First-principles data

| Compound | Symmetry | System | Functional | Remark | Result |
|---|---|---|---|---|---|
| (110) Mg(BF$_4$)F surface | C2/c, No. 15 | outermost layer half a plane of F, subsurface B, half a plane of F and 2 F, from the bulk band edges | HSE06 hybrid DFT | - | EA 2.20 eV |
| CaGe(BO$_3$)$_2$ | R-3, No. 148 | Ca-site Li (Li$_{Ca}$) | HSE06 hybrid DFT | further charges may be stable | acceptor level (-/0) above E$_v$ 0.96 eV; acceptor level (-/0) below E$_c$ 5.74 eV |